Computed values

Calculations on the (101) surface of Cr3C2 (space group Pnma) (no spin) with PBEsol yield a work function of 4.53 eV.

With LDA, we obtain for the (001) surface of FeB-type HfB (space group Pnma) a work function of 3.72 eV.

With r2SCAN+rVV10, we obtain for the (110) surface of L12 Pt3Ag (space group Pm-3m) a work function of 5.19 eV.

Calculations on the (010) surface of Pd4GaSi (space group Pmc21) with r2SCAN yield a work function of 4.52 eV.

With r2SCAN, we obtain for the ScSi$_{2}$(105) surface (space group I4$_{1}$/amd) a work function of 4.26 eV.

With r2SCAN, we obtain for the HfTi$_{2}$Ge(111) surface (space group Cmcm) a work function of 3.83 eV.

With r2SCAN, we obtain for the CaGdAl$_{4}$(100) surface (space group F$\bar{4}$3m) a work function of 3.15 eV.

With r2SCAN, we obtain for the ordered FeGa$_{0.2}$Al$_{0.8}$(110) surface (space group P4/mmm) a work function of 4.52 eV.